* interstitial B at the coincidence interface of IrAl(110) with O-terminated α-quartz SiO2(0001), one solute atom per 1.27 nm², matched at 10:6 surface cells, rotated by 0°, SiO2 strained by 1.4% and -0.6%: RPBE (remark: not checked against measurements; an idealized interface, with no sites tried inside the SiO2; the partner has distorted) ground-state-site segregation energy from an interstitial site in bulk IrAl (negative if energetically favourable) -5.12 eV